DFT results

1. C9H15NO2 (P1, #1): r2SCAN+rVV10 elastic constant (C24) -0.7 GPa, elastic constant (C25) -3.1 GPa, elastic constant (C26) 1.5 GPa, elastic constant (C34) -0.8 GPa, elastic constant (C35) 4.2 GPa, elastic constant (C36) -1.1 GPa
2. BeCdSn2P4 (I-4, #82): r²SCAN bulk over shear modulus 1.74, longitudinal sound speed 5.33 km/s, transverse sound speed 3.04 km/s, mean sound speed 3.38 km/s, Debye temperature 356 K, minimum lattice thermal conductivity 0.80 W/(m K)
3. AlAsS3 (C2/m, #12): r2SCAN+rVV10 shifted to the HSE06 gap calculated onset above band gap 0.05 eV, onset of direct absorption at 10 per μm 3.19 eV, direct absorption at 589 nm 1.9 per μm, efficiency of an ideal solar cell 0.5 μm thick by direct absorption 20.1 %
4. CaIr2P (I41/amd, #141): r²SCAN wavelength (dip in reflectance) 390 nm, reflectance (dip in reflectance) 47 %
5. Ag2Co3F8 (C2/m): HSE calculated least direct gap 3.29 eV
6. BaAgInGe2 (I-4m2, #119): r²SCAN states at the Fermi level 0.20 per eV per atom
7. La4PtPSe2 (P2/m, #10): r2SCAN+rVV10 resistivity times mean free path along worst axis 42.5 ×10⁻¹⁶ Ω m²
8. RbCd2Cl5 (Cmcm): r2SCAN+rVV10 shifted to the HSE06 gap onset of direct absorption at 1 per μm 4.90 eV, calculated onset above band gap 0.69 eV, onset of direct absorption at 10 per μm 5.43 eV, direct absorption at 589 nm 0.00 per μm, efficiency of an ideal solar cell 0.5 μm thick by direct absorption 0.0 %
9. LaMgIn6 (P4/mmm, #123): r²SCAN mean Bader charge (La) 1.25 e, mean Bader charge (Mg) 1.45 e, mean Bader charge (In) -0.45 e
10. BeAsBr (Cmcm): r2SCAN+rVV10 volume 22 Å³ per atom
11. Sc5Rh2Ga5 (Immm): r²SCAN colour CIELAB (L*) 76, colour CIELAB (a*) 0.00, colour CIELAB (b*) 0.00, colour CIELAB (C*) 0.00
12. Rb3Li2NpCl9 (P-3m1, #164): r2SCAN+rVV10 shifted to the HSE06 gap refractive index at long wavelengths 1.71, electronic permittivity 2.91, refractive index at 589 nm 1.74, birefringence at long wavelengths 0.010, birefringence at 589 nm 0.013, Abbe number 30